DFT results

magnesium tin zinc oxide (MgSnZn2O4) in C2/m was studied in SevenNet-0 (machine-learned potential), where its B_0 equals 88 GPa.
Mo3 S6 Se2 W1 in Cm (at 1.5 GPa) was studied in r2SCAN+D3(BJ), where its harmonic mean of the directional hole effective masses equals 0.709 m_e.
LiNaO in P4/nmm (-2.4% biaxial strain in the (001) plane, other dimensions held) was studied in GW (G0W0 from LDA), where its theoretical band-gap energy equals 6.37 eV.
alpha-silicon nitride in P31c (+1.2% uniaxial strain along [0001]) was studied in PBE, where its mean lateral strain ε_lat equals -0.266 %.
An atomically thin sheet of Mo1 S1 Se1 (on the lattice of GeSSe) was studied in PBEsol (remark: doubtful), where its average DOS within approximately ±0.2 eV of the Fermi level equals 0.381 states/eV per atom.
Al2 Ga3 N6 Sb1 in P3m1 was studied in r2SCAN, where its average volume per atom equals 11.9 Å3/atom.
Within SevenNet-0 (machine-learned potential), indium aluminum sulfide (InAlS3) in R-3 (remark: without LO-TO splitting) is found to have a top zone-centre optical mode of 341 1/cm.
Within PBEsol, As1 B4 N1 P2 in Amm2 (at 4 GPa) is found to have a lattice parameter along the a axis of 3.085 Å, a lattice constant b of 6.190 Å, a cell length c of 8.711 Å, a density of 3.876 g cm⁻³, a ⟨d_NN⟩ of 1.778 Å and a shortest As–neighbor distance in the first coordination shell of 1.928 Å.
Within PBE+U, As2 Cs2 Fe1 O7 in Cc is found to have a ΔE_f of -1.92 eV per atom.
In the lab, unstrained InAs (cubic, F-43m) shows a band gap of 0.36 eV (300 K). zincblende indium arsenide in F-43m (+1.5% uniaxial strain along [111], other dimensions held) was studied in PBE0, where its theoretical band-gap energy equals 0.42 eV.
barium phosphide (Ba3P) in P6_3/mcm (at 6 GPa) was studied in LDA (remark: without LO-TO splitting), where its top zone-centre optical mode equals 284 1/cm.
Within r2SCAN, tantalum nickel silicide (TaNiSi) in F-43m is found to have an average DOS within approximately ±0.2 eV of the Fermi level of 0.680 states/eV per atom and a mean Fermi speed of 4.023 10⁵ m/s.